DFT results

Crystal; Space group; Method; Result
Rb3U3ZrS8; R-3m, no. 166; r²SCAN+rVV10; "rubidium 4p occupation number per atom 6.0; occupied Rb 4p band center relative to the Fermi level -12.44 eV; uranium 6d occupation number per atom 2.2; uranium 5f occupation number per atom 3.0; occupied U 5f band center relative to the Fermi level -0.94 eV; zirconium 4d occupation number per atom 2.6"
Sr2ZrIr4Ge3; P-4m2; r²SCAN; "zirconium 4d occupation number per atom 3.0; occupied Zr 4d band center relative to the Fermi level -2.99 eV; iridium 5d occupation number per atom 8.2; occupied Ir 5d band center relative to the Fermi level -2.93 eV; germanium 4s occupation number per atom 1.5; occupied Ge 4s band center relative to the Fermi level -9.49 eV"
Rb2Fe2Br7; P1, no. 1; r²SCAN+U+rVV10; "rubidium 4p occupation number per atom 6.0; VBM-referenced center of mass of the occupied Rb 4p partial DOS -10.00 eV; iron 3d occupation number per atom 6.1; VBM-referenced center of mass of the occupied Fe 3d partial DOS -5.01 eV; bromine 4p occupation number per atom 5.6; VBM-referenced center of mass of the occupied Br 4p partial DOS -2.25 eV"
SrIr2Ga2; P4/nmm, no. 129; r²SCAN; "iridium 5d occupation number per atom 8.3; occupied Ir 5d band center relative to the Fermi level -2.33 eV; gallium 4s occupation number per atom 1.2; occupied Ga 4s band center relative to the Fermi level -6.88 eV; gallium 4p occupation number per atom 2.2; occupied Ga 4p band center relative to the Fermi level -3.29 eV"
V5WMo6; Immm, no. 71; r²SCAN; "vanadium 3d occupation number per atom 3.9; occupied V 3d band center relative to the Fermi level -1.65 eV; tungsten 5d occupation number per atom 4.9; occupied W 5d band center relative to the Fermi level -2.74 eV; molybdenum 4d occupation number per atom 5.3; occupied Mo 4d band center relative to the Fermi level -2.27 eV"
CaZnAl3; I4mm; r²SCAN; "zinc 3d occupation number per atom 9.9; occupied Zn 3d band center relative to the Fermi level -7.82 eV; aluminum 3p occupation number per atom 2.6; occupied Al 3p band center relative to the Fermi level -3.16 eV"
ordered Ba0.5Ca0.5CuAs; P-3m1, no. 164; r²SCAN; "arsenic 4p occupation number per atom 4.7; occupied As 4p band center relative to the Fermi level -3.09 eV"
TlInNpBr6; P4_2nm, no. 102; r²SCAN+U; "thallium 6s occupation number per atom 2.0; VBM-referenced center of mass of the occupied Tl 6s partial DOS -4.01 eV; thallium 6p occupation number per atom 0.7; indium 5s occupation number per atom 1.9; VBM-referenced center of mass of the occupied In 5s partial DOS -2.26 eV; indium 5p occupation number per atom 0.8"
CsRaTaS4; P21/m; r²SCAN+rVV10; "cesium 5p occupation number per atom 6.0; VBM-referenced center of mass of the occupied Cs 5p partial DOS -7.19 eV; tantalum 5d occupation number per atom 3.7; sulfur 3p occupation number per atom 4.8; VBM-referenced center of mass of the occupied S 3p partial DOS -1.54 eV"
BaPtZn2Sn; I4mm; r²SCAN; "tin 5s occupation number per atom 1.7; occupied Sn 5s band center relative to the Fermi level -7.30 eV; tin 5p occupation number per atom 3.7; occupied Sn 5p band center relative to the Fermi level -2.38 eV"
Y2Cu4Zn3Al; P-4m2, no. 115; r²SCAN; "aluminum 3p occupation number per atom 2.9; occupied Al 3p band center relative to the Fermi level -2.91 eV"
C20H12N6O2; P21/c; r²SCAN+rVV10; "carbon 2p occupation number per atom 2.6; VBM-referenced center of mass of the occupied C 2p partial DOS -4.89 eV; hydrogen 1s occupation number per atom 0.7; VBM-referenced center of mass of the occupied H 1s partial DOS -5.77 eV; oxygen 2p occupation number per atom 4.0; VBM-referenced center of mass of the occupied O 2p partial DOS -6.01 eV"
CsMn2P6O18; P-1, no. 2; r²SCAN+U; "oxygen 2p occupation number per atom 4.8; VBM-referenced center of mass of the occupied O 2p partial DOS -4.57 eV"
MnZnSn4; I4/mcm, no. 140; r²SCAN; "manganese 3d occupation number per atom 5.7; occupied Mn 3d band center relative to the Fermi level -2.84 eV; zinc 3d occupation number per atom 10; occupied Zn 3d band center relative to the Fermi level -7.64 eV; tin 5s occupation number per atom 1.6; occupied Sn 5s band center relative to the Fermi level -6.97 eV"
SrPb2Br6·5H2O; C2/c, no. 15; r²SCAN; "lead 6s occupation number per atom 2.0; VBM-referenced center of mass of the occupied Pb 6s partial DOS -6.10 eV; lead 6p occupation number per atom 1.1; VBM-referenced center of mass of the occupied Pb 6p partial DOS -1.95 eV; oxygen 2p occupation number per atom 5.0; VBM-referenced center of mass of the occupied O 2p partial DOS -4.33 eV"
C8H8N8O7; P-1, no. 2; r²SCAN+rVV10; "carbon 2p occupation number per atom 2.5; VBM-referenced center of mass of the occupied C 2p partial DOS -5.22 eV; hydrogen 1s occupation number per atom 0.6; VBM-referenced center of mass of the occupied H 1s partial DOS -6.37 eV; oxygen 2p occupation number per atom 4.4; VBM-referenced center of mass of the occupied O 2p partial DOS -3.35 eV"
La6Mg5Ga; Cmmm, no. 65; r²SCAN; "gallium 4p occupation number per atom 2.2; occupied Ga 4p band center relative to the Fermi level -1.35 eV"
ZrCuGeAs; P4/nmm; r²SCAN; "germanium 4p occupation number per atom 2.8; occupied Ge 4p band center relative to the Fermi level -3.77 eV; arsenic 4s occupation number per atom 1.6; occupied As 4s band center relative to the Fermi level -12.31 eV; arsenic 4p occupation number per atom 4.0; occupied As 4p band center relative to the Fermi level -4.34 eV"
ordered Rb0.5K0.5TlO; Cm, no. 8; r²SCAN; "thallium 6p occupation number per atom 1.1; VBM-referenced center of mass of the occupied Tl 6p partial DOS -1.79 eV; oxygen 2p occupation number per atom 5.0; VBM-referenced center of mass of the occupied O 2p partial DOS -1.83 eV"
La2PdGa8; P4/mmm, no. 123; r²SCAN; "lanthanum 5d occupation number per atom 2.6; occupied La 5d band center relative to the Fermi level -2.68 eV; lanthanum 4f occupation number per atom 0.2; occupied La 4f band center relative to the Fermi level -1.46 eV; palladium 4d occupation number per atom 9.2; occupied Pd 4d band center relative to the Fermi level -4.16 eV"
ZnSbO2Br; P2_1/m, no. 11; r²SCAN+rVV10; "zinc 3d occupation number per atom 10; VBM-referenced center of mass of the occupied Zn 3d partial DOS -5.75 eV; antimony 5s occupation number per atom 1.6; VBM-referenced center of mass of the occupied Sb 5s partial DOS -6.66 eV; antimony 5p occupation number per atom 1.5; VBM-referenced center of mass of the occupied Sb 5p partial DOS -4.20 eV"
Ac3AlS6; Cmc2_1, no. 36; r²SCAN+rVV10; "aluminum 3p occupation number per atom 1.6; actinium 6d occupation number per atom 1.7; actinium 5f occupation number per atom 0.5; VBM-referenced center of mass of the occupied Ac 5f partial DOS -2.35 eV; sulfur 3p occupation number per atom 4.7; VBM-referenced center of mass of the occupied S 3p partial DOS -1.76 eV"
ZrCoGe; P-62m, no. 189; r²SCAN; "germanium 4p occupation number per atom 3.2; occupied Ge 4p band center relative to the Fermi level -3.48 eV"
V2Pd9Ag; P4/mmm; r²SCAN; "vanadium 3d occupation number per atom 3.6; occupied V 3d band center relative to the Fermi level -2.03 eV; palladium 4d occupation number per atom 9.3; occupied Pd 4d band center relative to the Fermi level -2.86 eV; silver 4d occupation number per atom 9.8; occupied Ag 4d band center relative to the Fermi level -4.28 eV"
CdP6N12H4; Cmce, no. 64; r²SCAN; "cadmium 4d occupation number per atom 10; VBM-referenced center of mass of the occupied Cd 4d partial DOS -6.35 eV; phosphorus 3p occupation number per atom 1.5; VBM-referenced center of mass of the occupied P 3p partial DOS -6.79 eV; nitrogen 2p occupation number per atom 4.4; VBM-referenced center of mass of the occupied N 2p partial DOS -3.69 eV"
Ti3V2W(PO4)6; R3, no. 146; r²SCAN+U; "phosphorus 3p occupation number per atom 1.0; VBM-referenced center of mass of the occupied P 3p partial DOS -7.69 eV; oxygen 2p occupation number per atom 5.0; VBM-referenced center of mass of the occupied O 2p partial DOS -5.45 eV"
Hf6CrAl2; P-62m, no. 189; r²SCAN; "hafnium 5d occupation number per atom 3.0; occupied Hf 5d band center relative to the Fermi level -1.59 eV; chromium 3d occupation number per atom 5.1; occupied Cr 3d band center relative to the Fermi level -1.98 eV; aluminum 3p occupation number per atom 2.4; occupied Al 3p band center relative to the Fermi level -2.30 eV"
C18H14Cl2N2Pt; C2/c, no. 15; r²SCAN+rVV10; "nitrogen 2p occupation number per atom 3.5; VBM-referenced center of mass of the occupied N 2p partial DOS -6.01 eV; hydrogen 1s occupation number per atom 0.7; VBM-referenced center of mass of the occupied H 1s partial DOS -6.30 eV; platinum 5d occupation number per atom 8.5; VBM-referenced center of mass of the occupied Pt 5d partial DOS -1.71 eV"
Sc5Mg4Au; P4/mmm, no. 123; r²SCAN; "scandium 3d occupation number per atom 2.0; occupied Sc 3d band center relative to the Fermi level -1.08 eV; gold 5d occupation number per atom 9.6; occupied Au 5d band center relative to the Fermi level -5.20 eV"
CsReO2Cl4; P2_1/c, no. 14; r²SCAN; "chlorine 3p occupation number per atom 5.4; VBM-referenced center of mass of the occupied Cl 3p partial DOS -1.40 eV"
HfNi2Si3; I4/mmm, no. 139; r²SCAN; "hafnium 5d occupation number per atom 3.2; occupied Hf 5d band center relative to the Fermi level -3.04 eV; nickel 3d occupation number per atom 8.9; occupied Ni 3d band center relative to the Fermi level -3.00 eV; silicon 3p occupation number per atom 3.0; occupied Si 3p band center relative to the Fermi level -4.47 eV"
SmP5O14; P21/c; r²SCAN; "samarium 5d occupation number per atom 1.1; VBM-referenced center of mass of the occupied Sm 5d partial DOS -3.69 eV; phosphorus 3p occupation number per atom 1.1; VBM-referenced center of mass of the occupied P 3p partial DOS -5.93 eV; oxygen 2p occupation number per atom 4.9; VBM-referenced center of mass of the occupied O 2p partial DOS -3.02 eV"